[HSE06 on r2SCAN geometries] amorphous In-Zn oxide (In:Zn = 1:2), Zn atom (bonded to 4 O; 3.99 Å from the defect) at an O vacancy holding one H (charge +1; as H on metal; the missing O was bonded to 2 In and 1 Zn; nearest metals Zn at 1.8 Å, In at 2.0 Å, In at 2.3 Å, In at 3.2 Å and Zn at 3.5 Å) (remark: such values missed their lab check; a learned potential made the glass): quadrupole coupling C_Q of ⁶⁷Zn = -23.9 MHz
[rev-vdW-DF2] SiH(CH3)3* → Si(CH3)3* + H* on Mo(110) already carrying 10.7 × 10¹⁴ O adatoms/cm², 1.12 nm² of surface per periodic cell (remark: this method missed its lab check on clean surfaces' barriers; the layer has a lower arrangement that the search missed; the barrier may be too high, as the path starts above the reactants' lowest state; the saddle has no imaginary mode on a rigid slab; any barrier to entering the layer is left out): energy of the transition state relative to the gas-phase reactant = -0.27 eV
[r2SCAN on HSE06 geometries] HfSiO4 in I41/amd, Ti on Hf's site next to a vacancy of O, charge +1, spin 1/2, about Cs symmetry, nucleus: Si with 4 O at 1.63 to 1.65 Å, 3.56 Å from the atom with the most spin (remark: the isotropic part lacks core polarization): isotropic ²⁹Si hyperfine coupling a = -11.4 MHz, axial ²⁹Si hyperfine coupling b (A∥ = a + 2b) = -0.73 MHz
[r2SCAN+rVV10 on rescaled r2SCAN geometries] Ni2Al3 in P-3m1, trigonal, bound Br–vacancy pair, with the vacancy on the Al site,, symmetry-distinct Al site of lowest energy, 5 Br–Ni and 3 Br–Al contacts, vacancy creation included, Br via conversion of HBr to H2, elemental Al reservoir (remark: not checked against measurements): solution energy (without zero-point energy) = 3.58 eV, solution energy (with zero-point energy from r2SCAN) = 3.57 eV
[optB88-vdW on rev-vdW-DF2 geometries] unmodified palladium (111), ordered monolayer of the thiol C4H10S (R-SH → RS* + ½ H2, R = butyl), coverage 3.81 molecules nm⁻², 1 per surface cell (remark: not checked against measurements; r2SCAN+rVV10's magnetism here may be an artefact): reaction energy per molecule (from the uncoated surface and the gas, negative if favourable) = -1.96 eV
[DD-PBE0 on HSE06 geometries] tetragonal SrTiO3 in I4/mcm, Os on Ti's site, charge 0, spin 1, about C1 symmetry, nucleus: Ti with 6 O at 1.89 to 2.02 Å, 3.94 Å from the atom with the most spin (remark: some of the distortion may be the host's own): net spin on the atom (in its Voronoi cell) = 0.019 electrons
[r2SCAN with a full core hole] non-crystalline In-Zn oxide of metal composition In:Zn = 1:1, O atom (neighbours Zn at 1.97 Å (which has 4 O), In at 2.09 Å (4 O), In at 2.16 Å (6 O), Zn at 2.23 Å (4 O); 2.84 Å from the defect) at an O vacancy (charge 0; the missing O was bonded to 3 In; nearest metals In at 2.0 Å, In at 2.3 Å, In at 2.6 Å, Zn at 3.2 Å and Zn at 3.3 Å) (remark: such values missed their lab check; a learned potential made the glass; it may ionize in a larger cell): shift of the onset of the O K-edge absorption (relative to the same atom without the defect) = -0.40 eV, shift of the centroid of the O K-edge absorption (relative to the same atom without the defect) = 0.02 eV
[r2SCAN meta-GGA] a-InGaZnO (In:Ga:Zn = 1:3:6), Zn atom (with a share of the trapped electrons; neighbours O at 1.97, 2.03 and 2.12 Å; nearest metal Zn at 2.53 Å; 1.76 Å from the defect) at an O vacancy holding one H (charge -1; as H on metal; the missing O was bonded to 1 In, 1 Ga and 2 Zn; nearest metals Zn at 1.6 Å, Zn at 1.8 Å, Ga at 2.2 Å, In at 2.3 Å and Zn at 2.6 Å) (remark: a learned potential made the glass; it may ionize in a larger cell; metals trap two of the electrons, and in HSE06 such forms are almost never as stable as charge +1): gain of s electrons in the atom's sphere (relative to the same atom without the defect) = 0.10
[rev-vdW-DF2 on r2SCAN+rVV10 geometries] amorphous SiOCN with 11% H (modelled as Si40O40N18C10H14), reaction Si-O + HCl → Si-Cl + H-O of one molecule with one Si-O bond, at one 1.62 Å bond picked as typical, with the attacked Si bonded to 3 O and 1 N, and the leaving O to 2 Si at an angle of 120° to the bond (remark: the same calculation in r2SCAN+rVV10 missed its lab check on reaction energies; the glass is a bond-switching model; the attacked bond doesn't fully break): reaction energy (from the free gas and the empty glass, negative if favourable) = 1.45 eV
[r2SCAN+rVV10] Ga and Y co-doped wurtzite AlN (4.17% and 4.17% of cation sites, respectively), fully relaxed, one Al44Ga2Y2N48 SQS, uniform switching through the layered hexagonal (P6_3/mmc) structure (remark: not checked against measurements): switching barrier = 237.1 meV per formula unit, energy of the reversed state relative to the start, with the dopants left in place = 0.8 meV per formula unit
[HSE06 hybrid DFT] H at an O vacancy near the interface of amorphous Al2O3 with ZnO(11-20), z = 0.5 Å into ZnO, with z = 0 at interface 1 (remark: one site in one model; shallow levels aren't counted; the passivant doesn't stay bonded at the defect; its depth differs with its charge): stable charge with the Fermi level at the VBM of ZnO = 3 e, stable charge with the Fermi level at the CBM of ZnO = 1 e
[HSE06 on r2SCAN geometries] a-InGaZnO (In:Ga:Zn = 5:1:3), O atom (bonded to 1 In, 1 Ga and 2 Zn; 3.26 Å from the defect) at interstitial H (charge +1; as a hydroxyl; nearest metals Ga at 2.3 Å, In at 2.5 Å, Ga at 2.8 Å, In at 2.9 Å and Zn at 3.0 Å) (remark: such values missed their lab check; a learned potential made the glass; includes a lasting rearrangement of the glass): quadrupole coupling C_Q of ¹⁷O = -2.68 MHz